First-principles data

At the LDA level, the (100) surface of MgAgCu2 [I4/mmm] (7.7 Å film) (remark: doubtful: it includes the strain energy of another functional's geometry) shows an E_surf of 1.5 J/m2. According to r2SCAN, the (001) PdNi2B surface [#63] (13.3 Å thick) has an E_surf of 2.2 J/m2. At the PBEsol level, the (10-10) Ru2Ir2CuAl3 surface [#166] (4.9 Å thick) shows an E_surf of 2.8 J/m2. At the PBEsol level, the (100) surface of BaMgPt2Al [I-4m2] (6.4 Å film) shows an E_surf of 1.0 J/m2. At the LDA level, the (100) Ti2Cu3Al surface [#65] (8.3 Å thick) (remark: doubtful: it includes the strain energy of another functional's geometry) shows an E_surf of 2.0 J/m2. According to LDA, the (100) surface of Sc2InGa2N5 [C2/m] (10.4 Å film) (remark: doubtful: it includes the strain energy of another functional's geometry) has an E_surf of 1.7 J/m2. At the r2SCAN level, the (11-20) CoPtGe4 surface [#166] (6.1 Å thick) shows an E_surf of 1.1 J/m2. At the MACE-MPA-0 (machine-learned potential) level, the (100) Y4SiSe3 surface [#139] (11.4 Å thick) shows an E_surf of 0.6 J/m2. According to SevenNet-l3i5 (machine-learned potential), the (010) surface of RbTlO [C2/m] (11.0 Å film) has an E_surf of 0.2 J/m2. At the PET-OMat-S (machine-learned potential) level, the (001) surface of LaCoO3 [Pnma] (8.1 Å film) shows an E_surf of 0.9 J/m2. According to r2SCAN+SOC, the (010) Ag2HgSiSe3Te surface [#8] (4.2 Å thick) (remark: doubtful: it includes the strain energy of another functional's geometry) has an E_surf of 0.3 J/m2. At the SevenNet-0 (machine-learned potential) level, the (110) TiTaMoCo surface [#216] (6.5 Å thick) shows an E_surf of 2.3 J/m2. At the vdW-DF3-opt1 level, the (100) La5PAs4 surface [#71] (8.6 Å thick) (remark: doubtful: it includes the strain energy of another functional's geometry) shows an E_surf of 1.3 J/m2. At the r2SCAN level, the (110) surface of IrNi3CuAl5 [P4mm] (8.2 Å film) shows an E_surf of 1.7 J/m2. According to r2SCAN+D3(BJ)-ATM, the (11-20) surface of Cd3STe2 [P3m1] (6.6 Å film) has an E_surf of 0.4 J/m2. According to HSE12+SOC, the (111) surface of NbRh3 [Pm-3m] (8.9 Å film) (remark: doubtful: it includes the strain energy of another functional's geometry) has an E_surf of 2.7 J/m2. According to MACE-MPA-0 (machine-learned potential), the (11-20) K2Pb2AsSb surface [#156] (6.6 Å thick) has an E_surf of 0.3 J/m2. According to PBEsol, the (11-20) ZnInAsSe surface [#160] (4.2 Å thick) has an E_surf of 0.4 J/m2. At the r2SCAN level, the (11-20) surface of BaMg2Au [R3m] (4.8 Å film) shows an E_surf of 0.6 J/m2. According to r2SCAN+D4, the (11-20) surface of AuCuGa2O4 [P-6m2] (6.0 Å film) has an E_surf of 1.3 J/m2. According to HSE06, the (11-20) GaAl3N3As surface [#156] (6.5 Å thick) (remark: doubtful: it includes the strain energy of another functional's geometry) has an E_surf of 0.6 J/m2. According to PBEsol, the (110) YAg2Al surface [#225] (4.8 Å thick) has an E_surf of 1.2 J/m2. According to r2SCAN, the (100) CaHOF surface [#31] (10.6 Å thick) has an E_surf of 0.9 J/m2. According to mBEEF, the (11-20) MgPbSe2 surface [#160] (8.0 Å thick) (remark: doubtful: it includes the strain energy of another functional's geometry) has an E_surf of 0.2 J/m2. At the PET-MAD-S 1.6 (machine-learned potential) level, the (10-10) CaSb surface [#194] (8.2 Å thick) (remark: doubtful: the cells may differ in a second way, such as a distortion that only some of them made, so their differences needn't come from the stated change) shows an E_surf of 0.6 J/m2. According to PBEsol, the (100) surface of LaIrGa3 [I4mm] (8.6 Å film) has an E_surf of 1.2 J/m2. According to PBEsol, the (100) BaAu2InBi surface [#119] (9.4 Å thick) has an E_surf of 0.7 J/m2. At the rMS-RPBEl level, the (001) BaPtAl2 surface [#63] (3.7 Å thick) (remark: doubtful: it includes the strain energy of another functional's geometry) shows an E_surf of 1.0 J/m2. According to PBEsol, the (100) V7Si surface [#139] (8.4 Å thick) has an E_surf of 2.6 J/m2. According to HISS, the (11-20) Sc4InGaN2 surface [#187] (8.0 Å thick) (remark: doubtful: it includes the strain energy of another functional's geometry) has an E_surf of 1.6 J/m2. According to SevenNet-l3i5 (machine-learned potential), the (100) YRh2B2C surface [#139] (5.6 Å thick) has an E_surf of 1.7 J/m2. According to PET-MAD-S 1.6 (machine-learned potential), the (311) α-Po surface (5.0 Å thick) has an E_surf of 0.4 J/m2.